Formula	Symmetry	Theory	Result
YSb<sub>2</sub>	Pnma	r2SCAN+rVV10	average net Bader charge per Y atom 1.65 e; average net Bader charge per Sb atom -0.82 e
Cd<sub>2</sub>MnPuO<sub>6</sub>	R-3	r2SCAN+U	average net Bader charge per Cd atom 1.29 e; average net Bader charge per Mn atom 2.03 e; average net Bader charge per Pu atom 2.46 e; average net Bader charge per O atom -1.18 e
Fe2TiTe3	P21/m	r2SCAN+rVV10	average net Bader charge per Fe atom 0.30 e; average net Bader charge per Ti atom 1.36 e; average net Bader charge per Te atom -0.65 e
HgGeS	Pmmn	r2SCAN+rVV10	average net Bader charge per Hg atom 0.01 e; average net Bader charge per Ge atom 0.84 e; average net Bader charge per S atom -0.86 e